Calculated properties

crystal; space group; functional; E_form [eV/atom]
Zr₄Co₄AlSn; C2/m; MACE-MPA-0 (machine-learned potential); -0.43
Ba₄CuAuSb₂; P4/mmm; DFT (r2SCAN); -0.90